HSE06 + SOC gives rhombohedral ordered Sn0.2Ge0.8Te0.8Se0.2 (R3m) a Seebeck tensor component Scc at 300 K without doping of -511 uV/K, a Seebeck tensor component Scc at 600 K without doping of -275 uV/K and a Seebeck tensor component Scc at 900 K without doping of -168 uV/K.

r2SCAN+rVV10 predicts that a film of Tl(0001) on KBr(110) (rock salt structure) has an interfacial distance of 3.20 Å.

r2SCAN gives orthorhombic Y3Al3Si (Imm2) a plasma frequency of 2.76 eV, an rms band velocity at the Fermi level of 3.92 ×10⁵ m/s, a ρ0λ product of 26.1 ×10⁻¹⁶ Ω m², a smallest principal plasma frequency of 1.59 eV, a plasma frequency along the direction where it is highest of 3.48 eV and a ρ × λ (best axis) of 17.2 ×10⁻¹⁶ Ω m².

r2SCAN + SOC gives orthorhombic Ga5As3S3 (Pmm2) an intrinsic σ/τ along the a axis at 600 K of 2.7e-05 ×10¹⁸ per Ω m s, an intrinsic electrical conductivity in the b direction divided by the relaxation time at 600 K of 7.3e-06 ×10¹⁸ per Ω m s and an undoped conductivity σ along lattice vector c divided by scattering time τ at 600 K of 1.1e-05 ×10¹⁸ per Ω m s.

HSE06 + SOC gives tetragonal CuHg2GaTe4 (I-42m) an intrinsic σ/τ along the a axis at 300 K of 0.00059 ×10¹⁸ per Ω m s, an intrinsic σ/τ along the a axis at 600 K of 0.062 ×10¹⁸ per Ω m s, an intrinsic σ/τ along the a axis at 900 K of 0.36 ×10¹⁸ per Ω m s, an undoped conductivity σ along lattice vector c divided by scattering time τ at 300 K of 0.00042 ×10¹⁸ per Ω m s, an undoped conductivity σ along lattice vector c divided by scattering time τ at 600 K of 0.047 ×10¹⁸ per Ω m s and an undoped conductivity σ along lattice vector c divided by scattering time τ at 900 K of 0.28 ×10¹⁸ per Ω m s.

r2SCAN+rVV10 predicts that the 197Au Mössbauer spectrum of C19H10AuClF4NPS (P-1) has a ΔEQ(Au) of -6.57 mm/s, an EFG Vzz (Au) of -61.9 ×10²¹ V/m² and an asymmetry parameter of the electric field gradient at Au of 0.06.

r2SCAN with HSE06 band edges gives a Mn_Pt center in tetragonal BaLa2PtO5 (P4/mbm) (growth conditions giving the lowest defect formation energy) a defect formation enthalpy with the Fermi energy at midgap of 1.44 eV.

r2SCAN with HSE06 band edges predicts that La on Ba's site in Ba3Y2O6 (I4/mmm) (site 2a at 0 0 0, in the growth that favours it most) (remark: further charges may be stable) has a defect formation enthalpy with the Fermi energy at midgap of -1.67 eV.